Task: estimate the LDA result for PbS<sub>2</sub> (Pbcn, no. 60).
Answer: cell volume per atom 25.4 Å³/atom

Q: What does PBEsol give for Al<sub>3</sub>PAs<sub>2</sub> (Imm2, no. 44) (remark: without LO-TO splitting)?
A: The highest-frequency Γ mode without LO–TO splitting is 418 1/cm.

Task: estimate the r2SCAN+D3(BJ)-ATM result for CdS (R3m, no. 160).
Answer: lowest optical phonon frequency at Γ (imaginary shown as negative) 37.53 1/cm, mean high-frequency relative permittivity 5.426 and direction-averaged n(0) 2.329
When CdS (P63mc) is measured, the electronic permittivity is 5.26 and the refractive index is 2.34 (at 1064 nm).

Task: estimate the rVV10 result for SnSb4Te7 (P-3m1).
Answer: lowest optical phonon frequency at Γ (imaginary shown as negative) 17.90 1/cm